| crystal | space group | system | functional | remark | result |
|---|---|---|---|---|---|
| VRuO3 | No. 155 | - | SevenNet-l3i5 (machine-learned potential) | doubtful: it relaxed to a cell whose proportions differ from the given one's by over 8% | elastic constant C11 134.6 GPa; elastic constant C12 214.4 GPa; elastic constant C13 226.8 GPa; elastic constant C33 377.6 GPa; elastic constant C44 23.41 GPa |
| FeMnNi2 | No. 216 | - | MACE-MPA-0 (machine-learned potential) | not the ground state | elastic constant C11 146.3 GPa; elastic constant C12 155.9 GPa; elastic constant C44 133.5 GPa |
| InBNP | No. 156 | in the GaBNP lattice | PET-MAD-S 1.6+D3(BJ) (machine-learned potential) | - | elastic constant C11 383.0 GPa; elastic constant C12 179.8 GPa; elastic constant C13 187.5 GPa; elastic constant C33 655.5 GPa; elastic constant C44 -78.85 GPa |
| CdAg2Sn | Fm-3m | - | PET-MAD-S 1.6 (machine-learned potential) | doubtful: the cell is unstable against strain in DFT | elastic constant C11 48.51 GPa; elastic constant C12 72.25 GPa; elastic constant C44 10.22 GPa |
| PbZnTe2 | No. 115 | - | DFT (PBE) | doubtful: the cell is unstable against strain in DFT | elastic constant C11 40.87 GPa; elastic constant C12 18.68 GPa; elastic constant C13 28.93 GPa; elastic constant C33 52.82 GPa; elastic constant C44 -11.78 GPa |
| TaWSi2 | No. 166 | - | PET-OMAD-S (machine-learned potential) | doubtful: it relaxed to a cell whose proportions differ from the given one's by over 8% | elastic constant C11 227.3 GPa; elastic constant C12 182.9 GPa; elastic constant C13 156.2 GPa; elastic constant C33 173.6 GPa; elastic constant C44 103.6 GPa |
| PtAuHg2Ge2 | No. 166 | - | SevenNet-l3i5 (machine-learned potential) | - | elastic constant C11 60.77 GPa; elastic constant C12 49.27 GPa; elastic constant C13 36.95 GPa; elastic constant C33 46.38 GPa; elastic constant C44 -0.81 GPa |
| Sn2HgSeTe2 | No. 156 | - | PET-OMat-S (machine-learned potential) | doubtful: the cell is unstable against strain in DFT | elastic constant C11 51.20 GPa; elastic constant C12 39.46 GPa; elastic constant C13 36.57 GPa; elastic constant C33 55.57 GPa; elastic constant C44 -5.64 GPa |
| Fe4CoPd2Ni | R3m | - | MACE-MPA-0 (machine-learned potential) | - | elastic constant C11 269.8 GPa; elastic constant C12 139.1 GPa; elastic constant C13 101.8 GPa; elastic constant C33 299.3 GPa; elastic constant C44 9.44 GPa |
| ZrSi2Ge3 | I-4m2 | - | SevenNet-l3i5 (machine-learned potential) | - | elastic constant C11 106.2 GPa; elastic constant C12 42.35 GPa; elastic constant C13 66.96 GPa; elastic constant C33 123.4 GPa; elastic constant C44 -10.75 GPa |
| ordered LaSe0.75S0.25 | No. 221 | in the Lu4Se3S lattice | PET-OMat-S (machine-learned potential) | - | elastic constant C11 479.4 GPa; elastic constant C12 46.80 GPa; elastic constant C44 -1.44 GPa |
| CoAg2 | No. 225 | - | EAM (force field) | - | elastic constant C11 122.5 GPa; elastic constant C12 93.18 GPa; elastic constant C44 -1.18 GPa |
| CdZrNSb | No. 156 | - | PET-OMat-S (machine-learned potential) | - | elastic constant C11 37.14 GPa; elastic constant C12 24.79 GPa; elastic constant C13 45.89 GPa; elastic constant C33 90.88 GPa; elastic constant C44 -4.39 GPa |
| YNb3C3 | No. 187 | - | PET-OMAD-S (machine-learned potential) | doubtful: it relaxed to a cell whose proportions differ from the given one's by over 8% | elastic constant C11 199.6 GPa; elastic constant C12 241.9 GPa; elastic constant C13 117.2 GPa; elastic constant C33 156.2 GPa; elastic constant C44 35.68 GPa |
| GaSn2 | No. 225 | in the AgSn2 lattice | MACE-MPA-0 (machine-learned potential) | - | elastic constant C11 55.57 GPa; elastic constant C12 47.76 GPa; elastic constant C44 -12.04 GPa |
| MgSnO2 | P-6m2 | - | DFT (PBEsol) | doubtful: the cell is unstable against strain in DFT | elastic constant C11 93.56 GPa; elastic constant C12 122.0 GPa; elastic constant C13 66.13 GPa; elastic constant C33 153.8 GPa; elastic constant C44 33.86 GPa |
| bcc Ni | - | - | MEAM (force field) | doubtful: the cell is unstable against strain in DFT | elastic constant C11 91.27 GPa; elastic constant C12 226.8 GPa; elastic constant C44 158.6 GPa |
| Cr6GaBi | No. 187 | - | SevenNet-0 (machine-learned potential) | - | elastic constant C11 164.9 GPa; elastic constant C12 89.48 GPa; elastic constant C13 91.14 GPa; elastic constant C33 230.1 GPa; elastic constant C44 -22.82 GPa |
| Ce2ScLuO6 | No. 156 | - | SevenNet-l3i5 (machine-learned potential) | - | elastic constant C11 172.6 GPa; elastic constant C12 121.2 GPa; elastic constant C13 59.99 GPa; elastic constant C33 93.29 GPa; elastic constant C44 52.14 GPa |
| InSbSTe2 | R3m | - | PET-OMat-S (machine-learned potential) | - | elastic constant C11 50.43 GPa; elastic constant C12 37.02 GPa; elastic constant C13 9.56 GPa; elastic constant C33 17.91 GPa; elastic constant C44 -2.16 GPa |
| semi-Heusler MnCuSb | - | in the MnPtSb lattice | CHGNet 0.3.0 (machine-learned potential) | - | elastic constant C11 45.16 GPa; elastic constant C12 47.74 GPa; elastic constant C44 1.82 GPa |
| NbMo | No. 166 | - | MACE-MPA-0 (machine-learned potential) | - | elastic constant C11 285.7 GPa; elastic constant C12 167.8 GPa; elastic constant C13 141.6 GPa; elastic constant C33 344.3 GPa; elastic constant C44 8.55 GPa |
| LaScO3 | No. 156 | - | SevenNet-l3i5 (machine-learned potential) | doubtful: the cell is unstable against strain in DFT | elastic constant C11 162.5 GPa; elastic constant C12 129.5 GPa; elastic constant C13 56.48 GPa; elastic constant C33 100.3 GPa; elastic constant C44 48.12 GPa |
| Fe3Co2Ni | No. 164 | - | PET-OMat-S (machine-learned potential) | - | elastic constant C11 281.1 GPa; elastic constant C12 131.5 GPa; elastic constant C13 89.99 GPa; elastic constant C33 323.5 GPa; elastic constant C44 37.01 GPa |
| CaHgZn2S4 | No. 156 | - | DFT (PBE) | doubtful: the cell is unstable against strain in DFT | elastic constant C11 72.39 GPa; elastic constant C12 37.75 GPa; elastic constant C13 36.89 GPa; elastic constant C33 107.6 GPa; elastic constant C44 -53.08 GPa |
| AlNbC2 | P-6 | - | PET-OMat-S (machine-learned potential) | - | elastic constant C11 171.6 GPa; elastic constant C12 155.1 GPa; elastic constant C13 131.0 GPa; elastic constant C33 404.9 GPa; elastic constant C44 -57.99 GPa |
| HgTe | No. 225 | in the SrTe lattice | PET-OMat-S (machine-learned potential) | - | elastic constant C11 0.52 GPa; elastic constant C12 12.48 GPa; elastic constant C44 10.20 GPa |
| bcc Ti | - | - | DFT (PBEsol) | doubtful: the cell is unstable against strain in DFT | elastic constant C11 100.4 GPa; elastic constant C12 119.6 GPa; elastic constant C44 40.15 GPa |
| MgGePSb | No. 160 | - | PET-OMAD-S (machine-learned potential) | - | elastic constant C11 22.03 GPa; elastic constant C12 69.50 GPa; elastic constant C13 38.36 GPa; elastic constant C33 86.05 GPa; elastic constant C44 13.15 GPa |
| Sn3SSeTe | No. 156 | in the Pb3SSeTe lattice | PET-OMat-S (machine-learned potential) | - | elastic constant C11 52.67 GPa; elastic constant C12 16.99 GPa; elastic constant C13 13.69 GPa; elastic constant C33 17.07 GPa; elastic constant C44 -15.12 GPa |
| AgYS2 | No. 166 | - | DFT (PBE) | - | elastic constant C11 121.6 GPa; elastic constant C12 52.55 GPa; elastic constant C13 44.76 GPa; elastic constant C33 72.65 GPa; elastic constant C44 -0.61 GPa |
| NaCuCdTe2 | No. 115 | - | DFT (PBEsol) | - | elastic constant C11 67.99 GPa; elastic constant C12 22.32 GPa; elastic constant C13 31.88 GPa; elastic constant C33 66.62 GPa; elastic constant C44 -1.07 GPa |